DFT results

* Al substituting for Si at the Σ3 (112)[1-10] symmetric tilt boundary in fluorite CoSi₂, site of lowest segregation energy, one solute atom per 1.04 nm²: r²SCAN closest Al-Co separation at the solute atom 2.34 Å, closest Al-Si separation at the solute atom 2.49 Å, Bader charge of the aluminum solute 2.20 e, V_Vor(Al solute) 13.7 Å3